DFT results

| formula | symmetry | case | method | remark | result | measured |
|---|---|---|---|---|---|---|
| omega-phase Ti | - | -2.4% uniaxial strain along [1-100] | AM05 | - | calculated band-gap energy 0.00 eV | unstrained Ti (P63/mmc): band gap 0 eV (a metal, no gap) |
| monoclinic Hg1 S3 Se1 Zn3 | Pm | - | PBEsol | - | reciprocal of the direction-averaged inverse hole effective mass 0.254 m₀; VRH shear modulus G 26.44 GPa; Young's modulus (Voigt–Reuss–Hill average) 70.28 GPa; max. Γ phonon freq. (computed cell) 313.0 cm^-1; Poisson's ratio from the Hill-averaged bulk and shear moduli 0.329; polycrystalline longitudinal sound velocity 4.321 km/s | - |
| monoclinic Ga1 Mg1 Se2 Te2 Tl1 | C2 | +4.5% shear strain between [001] and [010] | PBEsol | without LO-TO splitting | highest phonon wavenumber at q = 0 (without LO–TO splitting) 257 cm^-1 | - |
| rhombohedral Cd3 Hg2 S5 | R3m | -1% uniaxial strain along [0001] | PBEsol+D3 | - | strain energy 0.425 meV per atom; stress along the uniaxial loading direction (positive for tension) -0.549 GPa | - |
| rhombohedral Ni3 Pt1 | R$\bar{3}$m | - | r2SCAN | doubtful: the result may have an error that comes from the set-up or the analysis | max. Γ phonon freq. (computed cell) 282.4 cm^-1 | - |
| Sc3Al | I4/mmm | - | PBEsol | - | heat of formation -0.22 eV per atom | - |
| tetragonal Cs2 Fr1 O4 Ta1 | I$\bar{4}$2m | - | HISS | - | calculated band-gap energy 5.32 eV | - |
| cubic Cu2 La1 Mg1 | Fm$\bar{3}$m | +3.6% biaxial strain in the (111) plane | r2SCAN+SOC | - | volume per atom 21.1 Å³/atom | - |
| Sc2CF2 | P-3m1 | - | r2SCAN+D3(BJ) | - | electron band mass 0.63 m₀ | - |
| hexagonal Ag1 Ti3 | P6$_{3}$/mmc | - | HSE06 | - | heat of formation 0.20 eV per atom | - |
| orthorhombic Cd1 O6 Pt3 | Cmmm | - | PBEsol | without LO-TO splitting | highest phonon wavenumber at q = 0 (without LO–TO splitting) 694 cm^-1 | - |
| YV2Ga2 | I4/mmm | at 10 GPa | r2SCAN+SOC | - | average DOS within approximately ±0.2 eV of the Fermi level 0.851 states/eV per atom | - |